Calculated properties

CuSiO₃ (space group Pmma, #51); PBEsol+SOC (remark: not the ground state); maximum site-projected spin moment: 0.634 μ_B; maximum absolute site-resolved orbital moment m_orb: 0.070 μ_B
Na₂Li₂IrO₄ (space group C2/m, #12); MS1; maximum site-projected spin moment: 0.642 μ_B